formula, space group, system, functional, remark, surface energy [J/m²]
silver indium sulfide (AgInS2), Pmn2_1, "(100) surface, 10.3 Å slab", PET-OMat-S (machine-learned potential), -, 0.23
VWGeSi3, Amm2, "(010) surface, 9.0 Å film", r2SCAN, doubtful: it includes the strain energy of another functional's geometry, 2.12
(100)-oriented Al5PSb4 surface, I-4, 4.7 Å slab, PBEsol, -, 0.86
FeCo2B, Pnma, "(010) surface, 16.3 Å film", MACE-MPA-0 (machine-learned potential), -, 2.87
lead palladium chloride (Pb2PdCl6), P2_1/c, "(001) surface, 4.0 Å slab", PBEsol, -, 0.11
Ru3Ir2Ni, P3m1, "(11-20) surface, 5.4 Å film", r2SCAN+rVV10, doubtful: it includes the strain energy of another functional's geometry, 3.71
(100)-oriented intermetallic ScRhAu2 surface, I4/mmm, 5.8 Å slab, SevenNet-0 (machine-learned potential), -, 1.24
(11-20)-oriented SnHf4C2Se surface, P-6m2, 6.7 Å slab, PBEsol, -, 2.32
AuAg3, Cmcm, "(010) surface, 9.9 Å film", r2SCAN, -, 0.90
(11-20)-oriented Y3AsS2 surface, P-3m1, 5.9 Å slab, r2SCAN+SOC, doubtful: it includes the strain energy of another functional's geometry, 1.24
(110)-oriented intermetallic Ag4Zn5Al surface, P4/mmm, 7.9 Å slab, LDA (VWN), doubtful: it includes the strain energy of another functional's geometry, 1.27
(100)-oriented BaH2TeO2F4 surface, Pmn2_1, 16.4 Å slab, rMS-RPBEl, doubtful: it includes the strain energy of another functional's geometry, 0.06
MgSc5N6, C2/m, "(010) surface, 4.7 Å film", r2SCAN, -, 3.26
(110)-oriented intermetallic Ba2MgBi2 surface, Cmc2_1, 19.2 Å slab, HSE06, -, 0.63
(11-20)-oriented CsIF6 surface, R-3, 12.2 Å slab, HISS, doubtful: it includes the strain energy of another functional's geometry, -0.11
barium scandium gold telluride (BaScAuTe3), P2_1/m, "(001) surface, 9.6 Å slab", rev-vdW-DF2, doubtful: it includes the strain energy of another functional's geometry, 0.39
(110)-oriented FrAt surface, Pm-3m, 13.2 Å slab, PET-MAD-S 1.6 (machine-learned potential), -, 0.16
(11-20)-oriented delafossite AgScO2 surface, -, 8.0 Å slab, PBEsol, -, 1.10
(100)-oriented intermetallic MnFe2Ni3 surface, C2/m, 14.9 Å slab, PET-OMat-S (machine-learned potential), -, 2.41
gallium vanadium oxide (Ga2V2O7), C2/m, "(110) surface, 14.6 Å slab", PBEsol, -, 0.90
(110)-oriented intermetallic Hf4RuZn3 surface, P4/mmm, 11.5 Å slab, LDA, doubtful: it includes the strain energy of another functional's geometry, 2.35
hafnium molybdenum oxide (HfMoO4), Cmmm, "(100) surface, 13.4 Å slab", r2SCAN, -, 1.19
Co3Si, Pm-3m, "(111) surface, 11.9 Å film", PBEsol, -, 2.21
manganese germanide (MnGe), P6/mmm, "(10-10) surface, 15.9 Å slab", LDA, doubtful: it includes the strain energy of another functional's geometry, 1.85
(001)-oriented clinopyroxene CoGeO3 surface, -, 4.9 Å slab, GAM, doubtful: it includes the strain energy of another functional's geometry, 0.60
(100)-oriented CoPTe surface, Pmn2_1, 5.4 Å slab, r2SCAN, -, 1.08
(010)-oriented intermetallic Sr8MgIn2 surface, Immm, 9.6 Å slab, PET-OMat-S (machine-learned potential), -, 0.35
(311)-oriented L12 Ir3Ta surface, Pm-3m, 5.9 Å slab, LDA, doubtful: it includes the strain energy of another functional's geometry, 4.32
(10-11)-oriented intermetallic BaCa2Mg2Sn2 surface, R-3m, 13.0 Å slab, HISS, doubtful: it includes the strain energy of another functional's geometry, 0.77
(101)-oriented intermetallic Mn2Pd3 surface, I4/mmm, 9.0 Å slab, LDA, not the ground state; doubtful: it includes the strain energy of another functional's geometry, 2.16
VRu3Ge2, P4/mmm, "(101) surface, 8.5 Å film", HSE06, doubtful: it includes the strain energy of another functional's geometry, 2.50
palladium germanide (Pd4Ge), Cmmm, "(100) surface, 4.0 Å slab", PBEsol, -, 1.51